We ran vdW-DF-C09 on V_Au^{×} (site 1 of 4) in Au8Cu4Bi in No. 12 (26-atom cell, from the pure elements) (remark: doubtful: it includes the strain energy of another functional's geometry) and found that its E_f is 1.38 eV.
We ran r2SCAN on V_Se^{×} (next to 2 Mg, 3 Pb and 1 Sn) in MgPb2SnSe4 in No. 2 (32-atom cell, from the pure elements) and found that its E_f is 2.55 eV.
When Y_La^{×} in La2YO3 in No. 164 (24-atom cell, from the pure elements) is calculated with vdW-DF-cx (remark: doubtful: it includes the strain energy of another functional's geometry), the E_f is 0.32 eV.
We ran r²SCAN+rVV10 on V_Fe^{×} in FeCoSi in No. 189 (27-atom cell, from the pure elements) (remark: doubtful: it includes the strain energy of another functional's geometry) and found that its E_f is 1.58 eV.
We ran HSE06 on a neutral Ta vacancy in ZrTaC2 in R-3m (32-atom cell, from the pure elements) (remark: doubtful: it includes the strain energy of another functional's geometry) and found that its E_f is 6.51 eV.
When V_Co^{×} (next to 8 Co, 2 Nb and 2 Ti) in TiTaNbCo9 in No. 38 (24-atom cell, from the pure elements) is calculated with PBEsol (remark: doubtful: the cells may differ in a second way, such as a distortion that only some of them made, so their differences needn't come from the stated change), the E_f is 2.19 eV.
We ran HSE06 on a neutral La vacancy in LaRu2GeN in Cmcm (30-atom cell, from the pure elements) (remark: doubtful: it includes the strain energy of another functional's geometry) and found that its E_f is 4.96 eV.
We ran PBEsol on V_Si^{×} (site 3 of 11) in Ge4Si11C in No. 6 (32-atom cell, from the pure elements) and found that its E_f is 2.58 eV.
When V_Pt^{×} (site 1 of 4) in Nb2Pt9Au in No. 123 (24-atom cell, from the pure elements) is calculated with HSE06 (remark: doubtful: it includes the strain energy of another functional's geometry), the E_f is 1.35 eV.
When V_Pd^{×} in CdPd3O4 in No. 223 (32-atom cell, from the pure elements) is calculated with r²SCAN+rVV10, the E_f is 1.47 eV.
We ran r2SCAN on a neutral Sn vacancy in Au5Sn2Sb2 in C2/m (27-atom cell, from the pure elements) and found that its E_f is 0.58 eV.
When V_Sb^{×} (site 1 of 2) in FrRbSb3 in No. 69 (30-atom cell, from the pure elements) is calculated with r2SCAN, the E_f is 1.40 eV.
We ran r2SCAN on V_Sc^{×} (next to 2 C and 1 N) in Sc8C3N in No. 166 (24-atom cell, from the pure elements) and found that its E_f is 3.93 eV.
We ran r²SCAN+SOC on V_Zn^{×} (site 7 of 7) in HgZn7SeTe7 in No. 6 (32-atom cell, from the pure elements) (remark: doubtful: it includes the strain energy of another functional's geometry) and found that its E_f is 2.03 eV.
When V_Ni^{×} in ScNiAlO4 in No. 74 (28-atom cell, from the pure elements) is calculated with PBEsol (remark: not the ground state), the E_f is 1.42 eV.
We ran PBEsol on Tl_i^{×} in Cs4TlCl5 in No. 79 (40-atom cell, from the pure elements) and found that its E_f is 1.63 eV.
When V_S^{×} (site 5 of 5) in Mg3Cd3S5Te in No. 8 (36-atom cell, from the pure elements) is calculated with PBEsol, the E_f is 3.32 eV.
We ran HSE06 on V_Si^{×} (site 1 of 2) in Mg2Si in No. 189 (54-atom cell, Mg-rich) (remark: doubtful: it includes the strain energy of another functional's geometry) and found that its E_f is 1.16 eV.
When Cu_In^{×} in Cu2In in No. 63 (36-atom cell, Cu-rich) is calculated with MACE-MPA-0 (machine-learned potential), the E_f is 0.17 eV.
We ran PBEsol on V_O^{×} (site 1 of 2) in ScSi2TaO8 in No. 82 (48-atom cell, from the pure elements) and found that its E_f is 5.61 eV.
When V_Se^{×} (site 1 of 5) in WMo3S3Se5 in No. 1 (24-atom cell, from the pure elements) is calculated with vdW-DF-cx (remark: doubtful: it includes the strain energy of another functional's geometry), the E_f is 2.98 eV.
When V_Hf^{×} (site 3 of 3) in Hf10Ga6C in No. 162 (34-atom cell, from the pure elements) is calculated with PBEsol, the E_f is 4.41 eV.
We ran r2SCAN on Ca_i^{×} in CaIn2Ga2 in No. 139 (25-atom cell, from the pure elements) and found that its E_f is 1.61 eV.
When Mo_Re^{×} (next to 6 S) in MoReS3Se in No. 8 (24-atom cell, from the pure elements) is calculated with optB88-vdW (remark: doubtful: it includes the strain energy of another functional's geometry), the E_f is -1.67 eV.
When a neutral N interstitial in Y2Nb2C3 in P-1 (35-atom cell, from the pure elements) is calculated with PET-MAD-S 1.6 (machine-learned potential), the E_f is -2.89 eV.
When Ca_i^{×} in CaAg8Zn4 in No. 12 (26-atom cell, from the pure elements) is calculated with HSE06 (remark: doubtful: it includes the strain energy of another functional's geometry), the E_f is 2.67 eV.
When V_Cd^{×} (site 6 of 6) in Cd3ZnS4 in No. 6 (32-atom cell, from the pure elements) is calculated with LDA (remark: doubtful: it includes the strain energy of another functional's geometry), the E_f is 4.04 eV.
When H_i^{×} in Mg2Ge in No. 157 (27-atom cell, Ge-rich) is calculated with rev-vdW-DF2 (remark: doubtful: it includes the strain energy of another functional's geometry), the E_f is 0.35 eV.
We ran r²SCAN+D3(BJ)-ATM on a neutral Hg-on-Ti antisite in TiHg2Cd in P4/mmm (32-atom cell, from the pure elements) (remark: doubtful: it includes the strain energy of another functional's geometry) and found that its E_f is 0.74 eV.
When Vac_Ni^{×} (site 2 of 3) in VNi5 in No. 65 (36-atom cell, Ni-rich) is calculated with r2SCAN, the E_f is 1.68 eV.
We ran SevenNet-l3i5 (machine-learned potential) on a neutral Mn vacancy in Cs2TlMnCl6 in Fm-3m (40-atom cell, from the pure elements) and found that its E_f is 3.07 eV.
We ran mBEEF on V_Li^{×} (site 1 of 2) in Cs2Li3GaO4 in No. 72 (40-atom cell, from the pure elements) (remark: doubtful: it includes the strain energy of another functional's geometry) and found that its E_f is 4.29 eV.